First-principles data

* the gas-phase ligand exchange WO2(C2H5)Cl + Zn(C2H5)2 → WO2(C2H5)2 + Zn(C2H5)Cl: ωB97X-D3(BJ) W-C distance (new bond in the first product) 2.11 Å, W-C Mayer bond order (new bond in the first product) 1.00, Hirshfeld charge on the W in the first product 0.77 e, Zn-Cl distance (new bond in the second product) 2.11 Å, Zn-Cl Mayer bond order (new bond in the second product) 1.02, Hirshfeld charge on the Zn in the second product 0.50 e